Simulation summary

[MS1] NbSnS2Se2 [P-3m1]: D(E) averaged from about 0.4 eV below to about 0.4 eV above E_F = 0.293 states/eV per atom
[PBEsol+DMFT] WRu3Ge4 [R3], neutral tungsten vacancy, supercell of 32 atoms: largest long-lived d-shell local moment in the paramagnetic state = 0.118 Bohr magnetons, largest instantaneous d-shell magnetic moment = 1.497 Bohr magnetons
[optB88-vdW] CuBC4N4 [P-43m], cobalt on the boron site, 1 out of 4: total magnetization of the cell = 2 Bohr magnetons, maximum local spin moment = 1.038 Bohr magnetons
[HSE06 hybrid DFT] BaPt2As2 [I4/mmm], P substituting for As, 1 in 10: D(E) averaged from about 0.4 eV below to about 0.4 eV above E_F = 0.379 states/eV per atom
[r2SCAN meta-GGA] IrNi5 [C2/m], neutral Ir-on-Ni antisite (site 1 of 3), 36-atom cell: average outward relaxation of the first-neighbor shell around the defect = 0.027 Å, maximum host-atom displacement Δr_max = 0.049 Å
[HISS] Sc2FeSi2 [C2/m], (0 1 0) surface plane, 5.9 Å thick film: D(E) averaged from about 0.2 eV below to about 0.2 eV above E_F = 0.276 states/eV per atom, spin polarization near the Fermi level = -7.60 %, maximum local spin moment = 2.888 Bohr magnetons
[HSE06 hybrid DFT] EuI2 [Pbca], neutral I vacancy (3-fold site), 24-atom cell: calculated electronic gap between occupied and empty levels = 0.837 eV, total magnetization of the cell = 57 Bohr magnetons, maximum local spin moment = 7.049 Bohr magnetons
[DFT (PBEsol)] LaLuO3 [C2/m]: hole effective mass (harmonic mean over directions) = 2.163 m_e, VRH shear modulus G = 47.11 GPa, Hill Young's modulus E_H = 126.2 GPa, largest normal-mode wavenumber at the simulation cell's Brillouin-zone center = 563.5 1/cm, ν_VRH = 0.340, longitudinal acoustic velocity (polycrystalline average) = 4.823 km/s
[rev-vdW-DF2] Nb7S12 [C2/m], two-dimensional crystal, 1L nanosheet: cleavage energy = 0.42 J/m2
[r2SCAN meta-GGA] SrBiBS4 [P-1], neutral sulfur-on-bismuth antisite defect, supercell of 28 atoms: average outward relaxation of the first-neighbor shell around the defect = -0.126 Å, maximum host-atom displacement Δr_max = 0.431 Å
[r2SCAN meta-GGA] MnFeCoNi [P3m1], (11-20) surface plane, 6.1 Å thick film (remark: doubtful): work function Φ = 3.82 eV
[DFT (PBEsol)] Pd2Au8Ag [C2/m], (0 0 1) surface plane, 12.3 Å thick film: calculated energy gap = 0.00 eV
[HSE06 hybrid DFT] SrMoF6 [Fm-3m]: maximum local spin moment = 1.757 Bohr magnetons
[r2SCAN meta-GGA] VOF [Pnma], (100) surface, 10.5 Å film: surface energy per unit area = 0.85 J/m2
[DFT (PBEsol)] Mo10Si5P [C2], neutral silicon vacancy (next to 10 Mo), supercell of 32 atoms: D(E) averaged from about 0.4 eV below to about 0.4 eV above E_F = 0.664 states/eV per atom
[HSE06 hybrid DFT] AgAsO3 [R-3], (11-20) surface plane, 9.8 Å thick film: calculated energy gap = 2.60 eV